## orthorhombic NiSi [Pnma, orthorhombic], native Si interstitial (Si_i)
DFT (PBEsol) results
remark: the same calculation in r2SCAN missed its lab check on diffusion in compounds; its lowest form is Si on Ni's site plus Ni interstitial
Em along c: 1.12 eV
activation energy for diffusion along c (formation + migration), stoichiometric crystal at 300 °C: 4.00 eV
Em (∥ c) from the lowest metastable minimum on the path: 0.38 eV

## AuAl [P21/m], interstitial Au, cell with β = 92°
RPBE results
remark: the same calculation in r2SCAN missed its lab check on diffusion in compounds
migration barrier across (100): 0.85 eV
QD across (100), sum of formation and migration energies, stoichiometric crystal, 300 °C: 2.50 eV
migration energy Em (∥ b): 0.39 eV
activation energy Q for diffusion ∥ b, defect formation energy plus migration barrier, stoichiometric compound at 300 °C: 2.03 eV
migration barrier along the b axis relative to the lowest metastable state on the path: 0.31 eV
migration barrier across (001): 0.87 eV